Within r²SCAN, tetragonal LaCo$_2$Al$_2$B (P4/mmm, tetragonal) is found to have a L* value of 73, a CIE 1976 a* coordinate of -2, a b* (CIELAB color) of 4 and a C* (CIELAB color) of 5.
tetragonal CaPd$_2$Sb$_2$ (P4/nmm, tetragonal) was studied in r²SCAN, where its L* value equals 75, its CIE 1976 a* coordinate equals 12, its b* (CIELAB color) equals 24 and its C* (CIELAB color) equals 26.
La2RhSn6 (Amm2) was studied in r²SCAN, where its L* value equals 77, its CIE 1976 a* coordinate equals 1, its b* (CIELAB color) equals 4 and its C* (CIELAB color) equals 4.
tetragonal La$_4$Y$_3$ (I4/mmm, tetragonal) was studied in r²SCAN, where its L* value equals 83, its CIE 1976 a* coordinate equals -1, its b* (CIELAB color) equals -2 and its C* (CIELAB color) equals 2.
cubic Sc$_2$CoPt (Fm$\bar{3}$m, cubic) was studied in r²SCAN, where its L* value equals 74, its CIE 1976 a* coordinate equals 0.00, its b* (CIELAB color) equals 9 and its C* (CIELAB color) equals 9.
Within r²SCAN, orthorhombic La$_2$RuAu (Amm2, orthorhombic) is found to have a L* value of 78, a CIE 1976 a* coordinate of -1, a b* (CIELAB color) of 0.00 and a C* (CIELAB color) of 1.
Within r²SCAN, 1H-CaAlSi is found to have a L* value of 70, a CIE 1976 a* coordinate of -9, a b* (CIELAB color) of -1 and a C* (CIELAB color) of 9.
Within r²SCAN, orthorhombic LaCuZn$_2$ (Cmcm, orthorhombic) is found to have a L* value of 84, a CIE 1976 a* coordinate of -2, a b* (CIELAB color) of 3 and a C* (CIELAB color) of 4.
ZrPd (Pmma) was studied in r²SCAN, where its L* value equals 76, its CIE 1976 a* coordinate equals 4, its b* (CIELAB color) equals 11 and its C* (CIELAB color) equals 11.
Within r²SCAN, tetragonal RhPtIn$_4$ (P4/mmm, tetragonal) is found to have a L* value of 78, a CIE 1976 a* coordinate of 10, a b* (CIELAB color) of 12 and a C* (CIELAB color) of 16.
trigonal SrGa$_2$Ge$_2$ (P$\bar{3}$m1, trigonal) was studied in r²SCAN, where its L* value equals 74, its CIE 1976 a* coordinate equals 4, its b* (CIELAB color) equals -8 and its C* (CIELAB color) equals 9.
Within r²SCAN, GdPd2Al3 (P6/mmm) is found to have a L* value of 72, a CIE 1976 a* coordinate of 4, a b* (CIELAB color) of 6 and a C* (CIELAB color) of 7.
tetragonal Ca$_2$YCu$_2$ (P4/mbm, tetragonal) was studied in r²SCAN, where its L* value equals 82, its CIE 1976 a* coordinate equals -1, its b* (CIELAB color) equals 7 and its C* (CIELAB color) equals 7.
Within r2SCAN+rVV10, trigonal In$_2$As (P$\bar{3}$m1, trigonal) is found to have a L* value of 84, a CIE 1976 a* coordinate of 1, a b* (CIELAB color) of -4 and a C* (CIELAB color) of 4.
hexagonal Y$_6$RuGa$_2$ (P$\bar{6}$2m, hexagonal) was studied in r²SCAN, where its L* value equals 73, its CIE 1976 a* coordinate equals 0.00, its b* (CIELAB color) equals -2 and its C* (CIELAB color) equals 3.
Within r²SCAN, rhombohedral La$_8$RhIr$_3$Au$_4$ (R$\bar{3}$m, rhombohedral) is found to have a L* value of 76, a CIE 1976 a* coordinate of 9, a b* (CIELAB color) of 11 and a C* (CIELAB color) of 14.
Within r²SCAN, orthorhombic Zr$_3$Zn$_2$Al$_3$ (Cmcm, orthorhombic) is found to have a L* value of 74, a CIE 1976 a* coordinate of 2, a b* (CIELAB color) of 5 and a C* (CIELAB color) of 5.
Within r²SCAN, rhombohedral La$_2$YAg$_2$Al$_7$ (R$\bar{3}$m, rhombohedral) is found to have a L* value of 83, a CIE 1976 a* coordinate of 0.00, a b* (CIELAB color) of 0.00 and a C* (CIELAB color) of 1.
orthorhombic SrTaO$_3$ (Imma, orthorhombic) was studied in r²SCAN, where its L* value equals 59, its CIE 1976 a* coordinate equals 37, its b* (CIELAB color) equals 42 and its C* (CIELAB color) equals 56.
triclinic CsTl$_2$(CO$_3$)$_2$ (P$\bar{1}$, triclinic) was studied in r²SCAN, where its L* value equals 36, its CIE 1976 a* coordinate equals 2, its b* (CIELAB color) equals -1 and its C* (CIELAB color) equals 3.
Within r²SCAN, orthorhombic Fe$_2$IrB (Cmcm, orthorhombic) is found to have a L* value of 81, a CIE 1976 a* coordinate of -1, a b* (CIELAB color) of 2 and a C* (CIELAB color) of 2.
LiRuO4 (Cmcm) was studied in r²SCAN, where its L* value equals 52, its CIE 1976 a* coordinate equals 2, its b* (CIELAB color) equals -9 and its C* (CIELAB color) equals 9.
monoclinic Hf$_2$Se$_3$ (C2/c, monoclinic) was studied in r²SCAN, where its L* value equals 55, its CIE 1976 a* coordinate equals 11, its b* (CIELAB color) equals 1 and its C* (CIELAB color) equals 11.
Within r²SCAN, tetragonal Ni$_2$BiS (I$\bar{4}$2d, tetragonal) is found to have a L* value of 79, a CIE 1976 a* coordinate of 1, a b* (CIELAB color) of 2 and a C* (CIELAB color) of 3.
Pd2PtSn4 (R-3m) was studied in r²SCAN, where its L* value equals 82, its CIE 1976 a* coordinate equals -1, its b* (CIELAB color) equals -2 and its C* (CIELAB color) equals 2.
Within r²SCAN, cubic YH$_3$ (Fm$\bar{3}$m, cubic) is found to have a L* value of 70, a CIE 1976 a* coordinate of 1, a b* (CIELAB color) of 1 and a C* (CIELAB color) of 1.
Within r²SCAN, rhombohedral Ag$_3$ZnAl$_3$ (R3m, rhombohedral) is found to have a L* value of 89, a CIE 1976 a* coordinate of 0.00, a b* (CIELAB color) of 0.00 and a C* (CIELAB color) of 1.
Ti6Al2O (Fm-3m) was studied in r²SCAN, where its L* value equals 76, its CIE 1976 a* coordinate equals -1, its b* (CIELAB color) equals -7 and its C* (CIELAB color) equals 7.
Within r²SCAN, monoclinic MgPd$_8$Ga$_2$ (C2/m, monoclinic) is found to have a L* value of 81, a CIE 1976 a* coordinate of 1, a b* (CIELAB color) of 3 and a C* (CIELAB color) of 3.
Within r2SCAN+rVV10, orthorhombic Sc$_3$Bi$_2$Sb (Immm, orthorhombic) is found to have a L* value of 73, a CIE 1976 a* coordinate of 1, a b* (CIELAB color) of -1 and a C* (CIELAB color) of 1.
tetragonal In$_2$GaSn (P4/mmm, tetragonal) was studied in r²SCAN, where its L* value equals 95, its CIE 1976 a* coordinate equals 0.00, its b* (CIELAB color) equals 0.00 and its C* (CIELAB color) equals 1.
tetragonal Pd$_5$PbSb (P4/mmm, tetragonal) was studied in r²SCAN, where its L* value equals 84, its CIE 1976 a* coordinate equals 0.00, its b* (CIELAB color) equals 9 and its C* (CIELAB color) equals 9.